Calculations on ScAlO3 (Cm) (biaxial ε∥ = +1.5%, (100) plane) with PET-OMat-S+D3(BJ) (machine-learned potential) yield an energy relative to the unstrained cell of 3.207 meV/atom and a mean in-plane stress, positive in tension of 3.096 GPa.
Calculations on K2TaNbO6 (R3m) (biaxial ε∥ = +3%, (0001) plane) with PET-OMAD-S (machine-learned potential) yield an energy relative to the unstrained cell of 19.98 meV/atom and a mean in-plane stress, positive in tension of 7.863 GPa.
With r²SCAN+D3(BJ), we obtain for Pt2S2SeTe (C2/m) (uniaxial strain ∥ [010]: -0.5%) an energy relative to the unstrained cell of 0.125 meV/atom and a uniaxial stress, positive in tension of -0.554 GPa.
Calculations on FePtAs (P-62m) (biaxial ε∥ = -2.4%, (0001) plane) with PET-OMat-S (machine-learned potential) yield an energy relative to the unstrained cell of 11.14 meV/atom and a mean in-plane stress, positive in tension of -4.839 GPa.